Formula	Case	Method	Remark	Electronic energy change on sublimation (no vibrational terms) [kJ/mol]	Enthalpy of sublimation at 298 K, estimated as the static sublimation energy minus 2RT [kJ/mol]	D4 dispersion correction to the static sublimation energy [kJ/mol]
solid Os(tfac)2(CO)2	molecular lattice, sp. gr. P1̄, primitive-cell Z = 2, hypothetical packing borrowed from the Ru congener, ordered version of a disordered structure	PBE0-D4//rev-vdW-DF2	the same calculation in rev-vdW-DF2 missed its lab check on differences between like compounds	99.5	94.5	106.8